| formula | case | functional | remark | result |
|---|---|---|---|---|
| amorphous InGaZnO_x (In/Ga/Zn molar ratio 1/1/2) | Zn atom (bonded to 4 O; 3.38 Å from the defect) at an O vacancy (charge 0; the missing O was bonded to 1 In, 1 Ga and 2 Zn; nearest metals Zn at 1.8 Å, In at 1.9 Å, Zn at 1.9 Å, Ga at 2.5 Å and Zn at 3.4 Å) | HSE06 on r²SCAN geometries | such values missed their lab check; a learned potential made the glass | ⁶⁷Zn quadrupole coupling C_Q (eQV_zz/h) -26.0 MHz |
| amorphous In-Zn mixed oxide with a molar In-to-Zn ratio of 1:1 | Zn atom (neighbours O at 1.92, 1.94 and 2.03 Å; H at 1.77 Å; nearest metal Zn at 2.73 Å; 1.77 Å from the defect) at an O vacancy holding one H (charge +1; as H on metal; the missing O was bonded to 1 In and 3 Zn; nearest metals Zn at 2.0 Å, In at 2.2 Å, Zn at 2.3 Å, In at 3.0 Å and Zn at 3.1 Å) | r2SCAN | such values missed their lab check; a learned potential made the glass; includes a lasting rearrangement of the glass | ⁶⁷Zn quadrupole coupling C_Q (eQV_zz/h) -13.4 MHz; EFG asymmetry parameter η 0.48 |
| amorphous InGaZnO_x (In/Ga/Zn molar ratio 1/3/2) | Zn atom (bonded to 4 O; 2.38 Å from the defect) at interstitial H (charge -1; as a hydroxyl; nearest metals Zn at 2.4 Å, Zn at 2.4 Å, Zn at 2.4 Å, Ga at 2.6 Å and In at 2.7 Å) | HSE06 on r²SCAN geometries | such values missed their lab check; a learned potential made the glass; metals trap two of the electrons, and in HSE06 such forms are almost never as stable as charge +1; includes a lasting rearrangement of the glass | ⁶⁷Zn quadrupole coupling C_Q (eQV_zz/h) -26.3 MHz |
| amorphous InGaZnO_x (In/Ga/Zn molar ratio 5/1/6) | Zn atom (with a share of the trapped electrons; neighbours O at 1.96, 2.07 and 2.07 Å; nearest metal Zn at 2.75 Å; 1.81 Å from the defect) at an O vacancy with one H 3.3 Å away (charge -1; as H on metal; the missing O was bonded to 2 In and 2 Zn; the metals nearest to the vacant site are In at 1.6 Å, Zn at 1.8 Å, Zn at 2.0 Å, Zn at 2.3 Å and Zn at 3.6 Å) | r2SCAN | such values missed their lab check; a learned potential made the glass; it may ionize in a larger cell; metals trap two of the electrons, and in HSE06 such forms are almost never as stable as charge +1 | ⁶⁷Zn quadrupole coupling C_Q (eQV_zz/h) -14.8 MHz; EFG asymmetry parameter η 0.59 |
| amorphous Ga-Zn mixed oxide with a molar Ga-to-Zn ratio of 1:2 | Zn atom (bonded to 5 O; to 4 O without the defect; 2.75 Å from the defect) at interstitial H (charge +1; as a hydroxyl; nearest metals Zn at 2.4 Å, Zn at 2.5 Å, Ga at 2.6 Å, Zn at 2.7 Å and Ga at 3.4 Å) | r2SCAN | such values missed their lab check; a learned potential made the glass; includes a lasting rearrangement of the glass | ⁶⁷Zn quadrupole coupling C_Q (eQV_zz/h) -6.9 MHz; EFG asymmetry parameter η 0.34 |
| amorphous In-Zn mixed oxide with a molar In-to-Zn ratio of 2:1 | Zn atom (bonded to 4 O at 1.95 to 2.05 Å), quenched sample no. 5, free of defects | r²SCAN with semicore states | such values missed their lab check; a learned potential made the glass | ⁶⁷Zn quadrupole coupling C_Q (eQV_zz/h) -13.5 MHz |
| amorphous In-Ga-Zn oxide (In:Ga:Zn = 2:1:3) | Zn atom (bonded to 4 O; 2.24 Å from the defect) at two interstitial H from a split H2 (charge 0; as one H on metal and a hydroxyl; the metals nearest to either H are Zn at 1.7 Å, Zn at 1.8 Å, Zn at 2.2 Å, In at 2.6 Å and In at 2.8 Å) | LAK on r²SCAN geometries | such values missed their lab check; a learned potential made the glass | ⁶⁷Zn quadrupole coupling C_Q (eQV_zz/h) 15.5 MHz |
| amorphous In-Zn oxide (In:Zn = 1:2) | Zn atom (bonded to 5 O; 3.55 Å from the defect) at interstitial H (charge -1; as a hydroxyl; nearest metals Zn at 2.2 Å, Zn at 2.4 Å, Zn at 2.5 Å, Zn at 2.5 Å and Zn at 2.6 Å) | HSE06 on r²SCAN geometries | such values missed their lab check; a learned potential made the glass; it may ionize in a larger cell; metals trap two of the electrons, and in HSE06 such forms are almost never as stable as charge +1; includes a lasting rearrangement of the glass | ⁶⁷Zn quadrupole coupling C_Q (eQV_zz/h) 17.9 MHz |
| amorphous InGaZnO_x (In/Ga/Zn molar ratio 3/2/1) | Zn atom (bonded to 4 O; 3.75 Å from the defect) at interstitial H (charge -1; as H on metal; nearest metals Ga at 1.5 Å, In at 2.3 Å, Ga at 3.4 Å, Ga at 3.7 Å and Zn at 3.8 Å) | HSE06 on r²SCAN geometries | such values missed their lab check; a learned potential made the glass; usually not the lowest form at this charge; includes a lasting rearrangement of the glass | ⁶⁷Zn quadrupole coupling C_Q (eQV_zz/h) -16.5 MHz |
| amorphous In-Zn mixed oxide with a molar In-to-Zn ratio of 1:5 | Zn atom (bonded to 4 O at 1.94 to 2.06 Å), quenched sample no. 3, free of defects | r²SCAN with semicore states | such values missed their lab check; a learned potential made the glass | ⁶⁷Zn quadrupole coupling C_Q (eQV_zz/h) 20.2 MHz |
| amorphous Ga-Zn mixed oxide with a molar Ga-to-Zn ratio of 1:1 | Zn atom (bonded to 4 O; 3.93 Å from the defect) at an O vacancy holding one H (charge +1; as H on metal; the missing O was bonded to 1 Ga and 2 Zn; nearest metals Zn at 1.6 Å, Zn at 1.9 Å, Ga at 2.8 Å, Ga at 3.2 Å and Ga at 3.4 Å) | r2SCAN | such values missed their lab check; a learned potential made the glass; includes a lasting rearrangement of the glass | ⁶⁷Zn quadrupole coupling C_Q (eQV_zz/h) 24.3 MHz; EFG asymmetry parameter η 0.68 |
| amorphous InGaZnO_x (In/Ga/Zn molar ratio 5/1/3) | Zn atom (bonded to 4 O at 1.94 to 2.21 Å), quenched sample no. 6, free of defects | r²SCAN with semicore states | such values missed their lab check; a learned potential made the glass; the sign means little, as η is near 1 | ⁶⁷Zn quadrupole coupling C_Q (eQV_zz/h) -28.0 MHz |
| amorphous In-Ga-Zn oxide (In:Ga:Zn = 1:3:6) | Zn atom (neighbours O at 2.00, 2.04 and 2.10 Å; H at 1.64 Å; nearest metal Zn at 2.62 Å; 1.64 Å from the defect) at interstitial H (charge -1; as H on metal; nearest metals Zn at 1.6 Å, Zn at 1.7 Å, Zn at 2.9 Å, Zn at 3.1 Å and Zn at 3.2 Å) | HSE06 on r²SCAN geometries | such values missed their lab check; a learned potential made the glass; usually not the lowest form at this charge; includes a lasting rearrangement of the glass | ⁶⁷Zn quadrupole coupling C_Q (eQV_zz/h) -26.4 MHz; EFG asymmetry parameter η 0.71 |
| amorphous In-Zn mixed oxide with a molar In-to-Zn ratio of 1:3 | Zn atom (bonded to 4 O at 1.94 to 2.02 Å), quenched sample no. 5, free of defects | r²SCAN with semicore states | such values missed their lab check; a learned potential made the glass | ⁶⁷Zn quadrupole coupling C_Q (eQV_zz/h) 14.5 MHz |
| amorphous Ga-Zn mixed oxide with a molar Ga-to-Zn ratio of 2:1 | Zn atom (bonded to 4 O; 2.28 Å from the defect) at interstitial H (charge +1; as a hydroxyl; nearest metals Zn at 2.3 Å, Ga at 2.4 Å, Zn at 2.8 Å, Ga at 3.0 Å and Ga at 3.1 Å) | LAK on r²SCAN geometries | such values missed their lab check; a learned potential made the glass; the sign means little, as η is near 1 | ⁶⁷Zn quadrupole coupling C_Q (eQV_zz/h) -28.0 MHz |
| amorphous InGaZnO_x (In/Ga/Zn molar ratio 1/2/1) | Zn atom (bonded to 3 O and 2 H; to 4 O without the defect; 1.66 Å from the defect) at an O vacancy holding two H (charge 0; as two H on metals; the missing O was bonded to 2 Ga and 1 Zn; nearest metals Zn at 1.7 Å, Ga at 1.9 Å, Ga at 2.1 Å, Ga at 3.1 Å and Zn at 3.3 Å) | HSE06 on r²SCAN geometries | such values missed their lab check; a learned potential made the glass | ⁶⁷Zn quadrupole coupling C_Q (eQV_zz/h) 14.4 MHz |
| a-InGaZnO$_{4}$ (cooling rate 270 K/ps) | Zn atom (bonded to 4 O; 2.34 Å from the defect) at interstitial H (charge -1; as a hydroxyl; nearest metals Zn at 2.3 Å, Zn at 2.4 Å, In at 3.0 Å, Ga at 3.0 Å and In at 3.0 Å) | HSE06 on r²SCAN geometries | such values missed their lab check; a learned potential made the glass; metals trap two of the electrons, and in HSE06 such forms are almost never as stable as charge +1 | ⁶⁷Zn quadrupole coupling C_Q (eQV_zz/h) 22.0 MHz |
| amorphous Ga-Zn mixed oxide with a molar Ga-to-Zn ratio of 1:5 | Zn atom (with a share of the trapped electrons; neighbours O at 1.96, 1.98 and 2.23 Å; nearest metal Zn at 2.42 Å; 2.22 Å from the defect) at interstitial H (charge -1; as a hydroxyl; nearest metals Zn at 2.2 Å, Zn at 2.3 Å, Zn at 2.3 Å, Zn at 2.4 Å and Zn at 2.5 Å) | LAK on r²SCAN geometries | such values missed their lab check; a learned potential made the glass; it may ionize in a larger cell; metals trap two of the electrons, and in HSE06 such forms are almost never as stable as charge +1 | ⁶⁷Zn quadrupole coupling C_Q (eQV_zz/h) 26.6 MHz; EFG asymmetry parameter η 0.77 |
| amorphous InGaZnO_x (In/Ga/Zn molar ratio 2/1/2) | Zn atom (bonded to 4 O; 3.70 Å from the defect) at an O vacancy holding two H (charge 0; as two H on metals; the missing O was bonded to 1 In, 1 Ga and 1 Zn; nearest metals Ga at 1.7 Å, Zn at 2.1 Å, In at 2.2 Å, Zn at 3.4 Å and Ga at 3.5 Å) | LAK on r²SCAN geometries | such values missed their lab check; a learned potential made the glass | ⁶⁷Zn quadrupole coupling C_Q (eQV_zz/h) 20.5 MHz |
| amorphous InGaZnO_x (In/Ga/Zn molar ratio 3/1/1) | Zn atom (bonded to 5 O; 4.00 Å from the defect) at an O vacancy holding one H (charge +1; as H on metal; the missing O was bonded to 1 In and 2 Ga; nearest metals Ga at 1.9 Å, Ga at 2.2 Å, In at 2.8 Å, In at 3.4 Å and In at 3.5 Å) | LAK on r²SCAN geometries | such values missed their lab check; a learned potential made the glass | ⁶⁷Zn quadrupole coupling C_Q (eQV_zz/h) -18.2 MHz |
| amorphous InGaZnO_x (In/Ga/Zn molar ratio 3/1/2) | Zn atom (bonded to 4 O; 3.50 Å from the defect) at an O vacancy (charge 0; the missing O was bonded to 3 In; nearest metals In at 1.9 Å, In at 1.9 Å, In at 2.3 Å, Zn at 3.5 Å and Zn at 3.5 Å) | r2SCAN | such values missed their lab check; a learned potential made the glass; the sign means little, as η is near 1 | ⁶⁷Zn quadrupole coupling C_Q (eQV_zz/h) 21.0 MHz; EFG asymmetry parameter η 0.91 |
| amorphous InGaZnO_x (In/Ga/Zn molar ratio 1/4/1) | Zn atom (bonded to 5 O; 3.84 Å from the defect) at an O vacancy with one H 2.0 Å away (charge -1; as H on metal; the missing O was bonded to 1 In and 2 Ga; the metals nearest to the vacant site are Ga at 1.5 Å, In at 1.6 Å, Ga at 2.3 Å, Ga at 3.3 Å and Zn at 3.6 Å) | LAK on r²SCAN geometries | such values missed their lab check; a learned potential made the glass; metals trap two of the electrons, and in HSE06 such forms are almost never as stable as charge +1 | ⁶⁷Zn quadrupole coupling C_Q (eQV_zz/h) -17.0 MHz |